DFT results

We ran DFT-PBEsol on monoclinic GaVO₄ [C2/m] and found that its elastic Debye temperature is 547.7 K.
When tetragonal Zr₂AuAg [P4mm] is calculated with DFT-PBEsol, the elastic Debye temperature is 294.4 K.
We ran DFT-r2SCAN on tetragonal AgPt [P4/nmm] and found that its elastic Debye temperature is 246.0 K.
When monoclinic CuAl₂S₃Br [Cm] is calculated with PET-MAD-S 1.6 (machine-learned potential), the elastic Debye temperature is 332.9 K.
We ran DFT-r2SCAN on rhombohedral InAl₄N₂As₃ [R3m] and found that its elastic Debye temperature is 350.1 K.
We ran DFT-PBEsol on TiNb3B4 [Pmm2] and found that its elastic Debye temperature is 802.2 K.
We ran DFT-PBEsol on tetragonal Ba₂Sr₂As₂O [I4/mmm] and found that its elastic Debye temperature is 261.0 K.
We ran DFT-r2SCAN on CaCu2SiS2Se2 [Fmm2] and found that its elastic Debye temperature is 289.8 K.
We ran PET-MAD-S 1.6 (machine-learned potential) on InGaAl3As5 [Imm2] and found that its elastic Debye temperature is 329.6 K.
We ran PET-OMAD-S (machine-learned potential) on Al2NP [Pmc21] and found that its elastic Debye temperature is 644.2 K.
When CsInC2S6 [R-3] is calculated with DFT-PBEsol, the elastic Debye temperature is 207.7 K.
We ran DFT-HSE06 on tetragonal HfRh₂Ni [P4/mmm] and found that its elastic Debye temperature is 407.9 K.
We ran DFT-PBEsol on rhombohedral VB₂ [R-3m] and found that its elastic Debye temperature is 974.5 K. In experiments on VB2 (P6/mmm), the Debye temperature is 850 K (calorimetric, low-temperature specific heat).
When orthorhombic Nb₄Pt [Fmmm] is calculated with DFT-PBEsol, the elastic Debye temperature is 301.1 K.
When orthorhombic Cu₂SiS₃ [Imm2] is calculated with PBEsol+D3, the elastic Debye temperature is 389.1 K.
When tetragonal TaHfWMo [P4mm] is calculated with DFT-PBEsol, the elastic Debye temperature is 239.0 K.
We ran DFT-PBEsol on monoclinic Ti₂NbMo₅ [C2/m] and found that its elastic Debye temperature is 377.9 K.
We ran DFT-PBEsol on tetragonal Cs₂AuCl [P4/mmm] and found that its elastic Debye temperature is 130.9 K.
We ran DFT-PBEsol on rhombohedral CaZrP₂ [R-3m] and found that its elastic Debye temperature is 455.2 K.
We ran GFN1-xTB (tight binding) on In3P2As [Cm] and found that its elastic Debye temperature is 231.1 K.
When hexagonal CsIrTe₂ [P6₃/mmc] is calculated with DFT-HSE06, the elastic Debye temperature is 196.8 K.
When Mg2Zn3Se3Te2 [R3m] is calculated with DFT-PBEsol, the elastic Debye temperature is 226.0 K.
We ran MACE-MPA-0 (machine-learned potential) on orthorhombic GeAl₂O₄ [Ama2] and found that its elastic Debye temperature is 438.7 K.
When Sc4As3Se [Cmmm] is calculated with DFT-PBEsol, the elastic Debye temperature is 421.1 K.
We ran MACE-MPA-0+D3(BJ) (machine-learned potential) on monoclinic Li₂Tl₂SSe₃ [C2] and found that its elastic Debye temperature is 174.6 K.
We ran DFT-PBEsol on tetragonal SrGeN₂ [I-42d] and found that its elastic Debye temperature is 444.0 K.
When rhombohedral MgSc₂HfO₆ [R-3] is calculated with DFT-r2SCAN, the elastic Debye temperature is 550.0 K.
We ran DFT-PBEsol on monoclinic Ag₂BiAsO₆ [C2] and found that its elastic Debye temperature is 247.9 K.
We ran DFT-PBEsol on Li6NCl3 [P-3m1] and found that its elastic Debye temperature is 517.1 K.
We ran DFT-HSE06 on monoclinic TiIn₃N₄ [Pm] and found that its elastic Debye temperature is 363.9 K.
When orthorhombic HfPdGeSi [Pmn2₁] is calculated with DFT-r2SCAN, the elastic Debye temperature is 287.6 K.
We ran DFT-PBEsol on hexagonal LaPtZn [P-6m2] and found that its elastic Debye temperature is 145.9 K.